First-principles data

At the r2SCAN+rVV10 level, a C atom (in C2H6N; bonded to 3 H and N; one of 2 alike) of reacted Sn(NMe2)4 (split into C6H18N3Sn (on Si) and C2H6N (on Si)) on H-covered Si(100)-p(2×1) with all dimers doubly occupied (one H per dimer Si) (coverage 0.85 per nm²) (remark: other products may be lower) shows a d_min(C–H) of 1.09 angstrom, a longest C–H bond of 1.10 angstrom, a bond length d(C-N) of 1.46 angstrom and a Δz above the uppermost heavy atom of the adsorbate-free surface of 2.4 angstrom.

According to a collision-limit estimate on r2SCAN-D4//PBE0-D3(BJ), the gas-phase reaction GaMe2(vinyl) → GaMe2 + vinyl (remark: not checked against measurements) has an upper-bound log10 k(p→∞) at 200 °C, with k in s⁻¹ of -17.4, an upper-bound log10 k(p→∞) at 300 °C, with k in s⁻¹ of -11.1 and an upper-bound log10 k(p→∞) at 400 °C, with k in s⁻¹ of -6.6.

According to r2SCAN-D4//ωB97X-D3(BJ), gaseous InFI2 (name: fluorodiiodoindium) (remark: not checked against measurements; probably a little low, as the bonds to iodine come out too short) has an EA (vertical) of 1.27 eV and a vertical photodetachment energy of the anion of 3.19 eV.

According to DFT-r2SCAN, D022 NbPd3 in I4/mmm (remark: not checked against measurements) has a total Fermi surface area, summed over both spins of 22.8 Å⁻², an average carrier speed at the Fermi level of 5.59 ×10⁵ m/s and a g(EF), electronic density of states per atom at the Fermi level of 0.455 states/(eV atom).

At the DFT-r2SCAN level, an O vacancy (charge +1; the missing O was bonded to 3 Ga; nearest metals Ga at 1.5 Å, Ga at 1.8 Å, Ga at 2.3 Å, Ga at 3.2 Å and Ga at 3.3 Å) in amorphous Ga2O3 (a-Ga2O3) (remark: not checked against measurements; a learned potential made the glass; this form is never the stable one in HSE06) shows an rms width of the whole ESR spectrum from In, Ga and H hyperfine coupling of 55.1 mT, an RMS field spread σB of the whole In, Ga and H EPR hyperfine pattern about its center of gravity (largest single-nucleus contribution excluded) of 30.5 mT and a spin-density participation ratio normalised to a cell of about 180 atoms of 0.040.

According to r2SCAN + Boltzmann transport with a constant mean free path, B1 La1 N1 Ni1 in #129 (r2SCAN structure) (remark: not checked against measurements) has a transverse Lorentz-force magnetoresistance Δρ/ρ (mean over three axes, B × MFP = 100 T nm) of 1.5 %, a transverse Lorentz-force magnetoresistance Δρ/ρ (mean over three axes, B × MFP = 1000 T nm) of 35 %, a longitudinal orbital MR (three-axis average, field × mean free path = 100 T nm) of 0.68 % and a longitudinal orbital MR (three-axis average, field × mean free path = 1000 T nm) of 14 %.

According to r2SCAN+rVV10, an inhibitor layer of benzotriazole (bound by benzotriazole + OH* → C6H4N3* + H2O) on model SiOCH: methylated a-SiO2, 2.8 Si-CH3 nm⁻², 1.4 OH nm⁻² (1.45 nm² cell) (remark: this method missed its lab check on layers' densities and losses; another form might fill its gaps; one patch of a glass that a learned potential made; the full layer is unfavourable at 200 °C and 100 Pa; the slab may have a lower form; this layer may not form) has a saturation coverage, until sites run out or further molecules gain over 0.5 eV less than the first of 0.7 molecules per nm².

At the ωB97M-V/SMD//B3LYP-D4 level, the third transition state in the aqueous cleavage of the B-O bond of B(OH)2-OB(OH)2 (a cluster model of B2O3) by HF with H3O⁺ (3 further explicit waters, etchant at 1 mol/L, its parts already together, associative path; at this point: B-O breaks) shows a B-O Wiberg bond order (bond to the leaving group) of 0.26, a charge of the central B in Knizia's intrinsic atomic orbital scheme of 1.01 e and a leaving-oxygen IAO charge of -0.68 e.